Simulation summary

Compound; Symmetry; Method; Remark; Formation energy from the elements [eV per atom]
Ti3Rh2Cu2Al; Pmm2; r2SCAN; doubtful: it includes the strain energy of another functional's geometry; -0.41
Mg4Bi2O; I4/mmm; r2SCAN; -; -0.98
MoIrCu2Al2; Fmm2; r2SCAN; -; -0.14
LiSc2NbO6; P21/c; PBEsol; -; -3.08
VSn2; Fddd; PBEsol; -; -0.13
TiWCo5Pt; Pmm2; r2SCAN; -; -0.11
InB3N4; Amm2; PET-OMat-S (machine-learned potential); -; -0.38
GeSn10C3; R3m; r²SCAN+rVV10; doubtful: it includes the strain energy of another functional's geometry; 0.59
Zr2AgAuCd4; Amm2; r2SCAN; -; -0.19
ordered Cs0.5K2.5P; P3m1; PET-OMat-S (machine-learned potential); -; -0.21
Fe5Co2; C2/m; MACE-MPA-0 (machine-learned potential); -; -0.02
Cu5Sn; Cmmm; MACE-MPA-0 (machine-learned potential); -; 0.02
Ga6AlN6Sb; R3m; PET-MAD-S 1.6 (machine-learned potential); -; -0.64
Zr3TaPt4Pd8; I4/mmm; r2SCAN; -; -0.81
BaLaPt4; F-43m; r2SCAN; -; -0.99
AgTePSe; R3m; PBEsol; -; 0.15